Simulation summary

gas-phase dissociation Sn(iPr)(NMe2)2 → Sn(NMe2)2 + iPr; ωB97M-V//ωB97X-D3(BJ) (remark: not checked against measurements); dissociation energy at 0 K 0.65 eV
Ca and Ti co-doped wurtzite AlN (8.33% and 8.33% of cation sites, respectively), (0001) film at -3% biaxial strain, one quasi-random Al40Ca4Ti4N48 cell; GGA-PBEsol (remark: the same calculation in r2SCAN+rVV10 missed its lab check); k_t² 3.4 %
non-crystalline LaAlO3, reaction La-O + NH3 → La-NH2 + H-O of one molecule with one La-O bond, mean over 3 typical bonds; r2SCAN on r2SCAN+rVV10 geometries (remark: barely checked against measurements; a learned potential made the glass; probably about 0.2 eV too low, to judge by coupled cluster on molecules; the search is unsure in glasses with a metal; at some sites the attacked bond doesn't fully break; at some sites a higher saddle may lie on the way); TS energy (relative to the isolated molecule and bare glass) 2.14 eV
bare TiN(100), MoF6 adsorbed on a full inhibitor layer of bis(dimethylamino)dimethylsilane (bound by SiMe2(NMe2)2 → SiC4H12N* + C2H6N*; 1.1 per nm²), less one molecule per cell,, 1.78 nm² cell; optB88-vdW//r2SCAN+rVV10 (remark: not checked against measurements); adsorption energy of the intact molecule, negative when bound -4.90 eV
amorphous InGaZnO4 of low density (5.53 g/cm³), O atom (bonded to 1 In, 1 Ga and 2 Zn at 1.91 to 2.09 Å), defect-free, quenched sample 4; r2SCAN with semicore states (remark: such values missed their lab check; a learned potential made the glass); oxygen-17 quadrupolar coupling C_Q 2.37 MHz
Sn on Ga's site with added F near the interface of amorphous SiO2 on amorphous InGaZnO4 (model 2), 2.5 Å into the amorphous InGaZnO4 from interface 1; HSE (remark: one site in one model; includes a wider rearrangement of the stack; its depth differs with its charge; not checked against measurements); binding energy of F relative to interstitial F at 7.0 Å into the amorphous InGaZnO4, positive for bound, EF at the a-InGaZnO4 VBM -1.72 eV
gaseous Ni(CO)3(NH3), name: amminetricarbonylnickel; ωB97X-D3(BJ); zero point energy (ZPE) 1.696 eV
neutral N atom interacting with a neutral Zn atom in vacuum, lowest electronic state found, head-on collision, by centre-of-mass energy; scalar-relativistic ωB97M-V (remark: not checked against measurements); internuclear separation at closest approach for E = 1 eV 1.611 angstrom; internuclear separation at closest approach for E = 3 eV 1.429 angstrom; internuclear separation at closest approach for E = 10 eV 1.217 angstrom; internuclear separation at closest approach for E = 30 eV 0.999 angstrom; internuclear separation at closest approach for E = 100 eV 0.749 angstrom; internuclear separation at closest approach for E = 300 eV 0.552 angstrom